DFT results

compound & symmetry & functional & remark & highest Γ-point phonon frequency [cm⁻¹] \\
\hline
CuGaAl & P4/nmm & PET-OMat-S (machine-learned potential) & without LO-TO splitting & 295 \\
PbCdZn2Se4 & I-4, tetragonal & DFT-PBEsol & without LO-TO splitting & 212 \\
IrCo4 & I4/mmm, tetragonal & PET-OMat-S (machine-learned potential) & without LO-TO splitting & 245 \\
Sc2PtSn & P2_1/m, monoclinic & PET-MAD-S 1.6 (machine-learned potential) & without LO-TO splitting & 254 \\
Cu6Zn5Ge & P2/m & PET-OMat-S (machine-learned potential) & without LO-TO splitting & 215 \\
ScRuPtSn & I-4m2 & DFT-PBEsol & without LO-TO splitting & 264 \\
ScZrZn2 & Cmcm, orthorhombic & DFT-PBEsol & without LO-TO splitting & 268 \\
Co5Pd & P4/mmm, tetragonal & MEAM (force field) & without LO-TO splitting & 296 \\